Compound & Space group & Method & Result \\
\hline
PtCa$_2$P$_4$ & #14 & DFT-r2SCAN & computed smallest valence-to-conduction band separation at the same k-point 1.00 eV \\
SnZr$_2$Se$_5$ & #8 & DFT-HSE06 & computed smallest valence-to-conduction band separation at the same k-point 1.25 eV; computed energy gap including spin-orbit interaction 1.06 eV \\
TiCr$_2$GeSe$_6$ & #43 & DFT-r2SCAN & computed smallest valence-to-conduction band separation at the same k-point 0.47 eV \\
HfGaSbO$_6$ & #150 & r2SCAN+rVV10 & computed smallest valence-to-conduction band separation at the same k-point 4.39 eV \\